GaCu2La2(101) [P4/mbm], thickness t = 3.5 Å; DFT-PBEsol; calculated energy gap: 0.00 eV
SnCu2P2(11-20) [P-3m1], thickness t = 7.6 Å; hybrid DFT (HSE06); calculated energy gap: 0.00 eV
In3S4 [C2/m]; DFT (LDA); calculated energy gap: 0.00 eV
Al4PtGe(101) [P4/mmm], thickness t = 10.3 Å; HISS+SOC; calculated energy gap: 0.00 eV
NbTaHf(100) [I4mm], thickness t = 5.0 Å; DFT (r2SCAN); calculated energy gap: 0.00 eV
AuSrAs(11-20) [P63/mmc], thickness t = 8.9 Å; HISS; calculated energy gap: 1.11 eV
NiRb2As2(100) [Cmcm], thickness t = 10.2 Å; DFT-PBEsol; calculated energy gap: 0.00 eV
Rb2HfF6 [P-3m1], (11-20) surface, 12.2 Å film; N12-SX; calculated energy gap: 8.01 eV
SnGaPd2Sr [P4/nmm]; DFT (LDA); calculated energy gap: 0.00 eV
Ba2HfS2Se2 [I4/mmm], (100) surface, 12.3 Å film; hybrid DFT (HSE06); calculated energy gap: 1.50 eV
Nb4V2Mo3 [P-3m1], (11-20) surface, 6.7 Å film; hybrid DFT (HSE06); calculated energy gap: 0.00 eV
Fr2PoCl4Br2(101) [I4/mmm], thickness t = 12.4 Å; HSE12; calculated energy gap: 4.23 eV
ScAsS(100) [P4/nmm], thickness t = 7.3 Å; hybrid DFT (HSE06); calculated energy gap: 1.15 eV
antiperovskite Cu4N; hybrid DFT (HSE06); calculated energy gap: 0.00 eV
ZnSr(001) [Pnma], thickness t = 15.5 Å; optB88-vdW; calculated energy gap: 0.00 eV
WCrAgScO8 [I-4m2]; hybrid DFT (HSE06); calculated energy gap: 1.81 eV
AuSrP(100) [Immm], thickness t = 8.6 Å; SOGGA; calculated energy gap: 0.25 eV
Sc4BBi2(001) [I4/mmm], thickness t = 22.4 Å; DFT (r2SCAN); calculated energy gap: 0.00 eV
Au2Sb [P63/mmc], (11-20) surface, 10.4 Å film; hybrid DFT (HSE06); calculated energy gap: 0.00 eV
Al4InAs4Sb [R3m]; HISS; calculated energy gap: 1.69 eV
Zn2ZrMg [P4/mmm]; DFT (LDA); calculated energy gap: 0.00 eV
Ca2SrTe3(001) [Immm], thickness t = 13.6 Å; DFT (r2SCAN); calculated energy gap: 1.71 eV
MnCo3Al4 [P4/mmm], (110) surface, 8.0 Å film; DFT-PBEsol; calculated energy gap: 0.00 eV
NbTlNa2O4(100) [I-42m], thickness t = 8.8 Å; hybrid DFT (HSE06); calculated energy gap: 3.55 eV